First-principles data

| formula | space group | functional | result |
|---|---|---|---|
| ordered MgTe0.75Se0.25 | R3m | r2SCAN+rVV10 | elastic constant (C11) 63.2 GPa; elastic constant (C12) 31.0 GPa; elastic constant (C13) 27.5 GPa; elastic constant (C33) 68.9 GPa; elastic constant (C44) 11.8 GPa; elastic constant (C14) 5.5 GPa |
| C9H10N3O9Sm | P-1 | r2SCAN+rVV10 | elastic constant (C45) 3.9 GPa; elastic constant (C46) -0.2 GPa; elastic constant (C56) 0.6 GPa |
| WMoRuRh | Pmmm | r2SCAN meta-GGA | elastic constant (C11) 482 GPa; elastic constant (C12) 227 GPa; elastic constant (C13) 227 GPa; elastic constant (C22) 409 GPa; elastic constant (C23) 280 GPa; elastic constant (C33) 410 GPa |
| GaTiSi | Cmcm | r2SCAN meta-GGA | elastic constant (C44) 86.9 GPa; elastic constant (C55) 137 GPa; elastic constant (C66) 102 GPa |
| Ru2SrC2 | Fddd | r2SCAN meta-GGA | elastic constant (C11) 256 GPa; elastic constant (C12) 165 GPa; elastic constant (C13) 166 GPa; elastic constant (C22) 318 GPa; elastic constant (C23) 113 GPa; elastic constant (C33) 286 GPa |
| IrRhMg2 | Fm-3m | r2SCAN meta-GGA | elastic constant (C11) 209 GPa; elastic constant (C12) 110 GPa; elastic constant (C44) 91.6 GPa |
| Ga2Ni4Y2La | C2/m | r2SCAN meta-GGA | elastic constant (C11) 128 GPa; elastic constant (C12) 70.3 GPa; elastic constant (C13) 77.5 GPa; elastic constant (C22) 167 GPa; elastic constant (C23) 79.7 GPa; elastic constant (C33) 143 GPa |
| ZnCa2Ge | P21/m | r2SCAN meta-GGA | elastic constant (C46) -1.1 GPa |
| C16H20CuMo6N6O22 | P-1 | r2SCAN+rVV10 | elastic constant (C11) 80.2 GPa; elastic constant (C12) 23.7 GPa; elastic constant (C13) 22.0 GPa; elastic constant (C22) 52.8 GPa; elastic constant (C23) 30.1 GPa; elastic constant (C33) 57.0 GPa |
| Pd2RuY3 | P4/mmm | r2SCAN meta-GGA | elastic constant (C11) 178 GPa; elastic constant (C12) 58.9 GPa; elastic constant (C13) 72.1 GPa; elastic constant (C33) 160 GPa; elastic constant (C44) 35.9 GPa; elastic constant (C66) 31.4 GPa |
| Sn4Sr4O11 | P1 | r2SCAN meta-GGA | elastic constant (C24) -9.3 GPa; elastic constant (C25) 3.8 GPa; elastic constant (C26) 9.9 GPa; elastic constant (C34) -3.0 GPa; elastic constant (C35) -1.2 GPa; elastic constant (C36) 27.3 GPa |
| Au4TiMg | P4/mmm | r2SCAN meta-GGA | elastic constant (C11) 146 GPa; elastic constant (C12) 128 GPa; elastic constant (C13) 107 GPa; elastic constant (C33) 213 GPa; elastic constant (C44) 57.9 GPa; elastic constant (C66) 83.6 GPa |
| AgGeF5 | C2/c | r2SCAN meta-GGA | elastic constant (C46) 2.0 GPa |
| Al2Se3 | Cc | r2SCAN meta-GGA | elastic constant (C46) -1.3 GPa |
| MgZnSe2 | Pmn21 | r2SCAN+rVV10 | elastic constant (C44) 19.0 GPa; elastic constant (C55) 19.1 GPa; elastic constant (C66) 19.5 GPa |
| CaNi2O3(O2) | Pmmn | r2SCAN+U | elastic constant (C44) 15.4 GPa; elastic constant (C55) 25.9 GPa; elastic constant (C66) 58.9 GPa |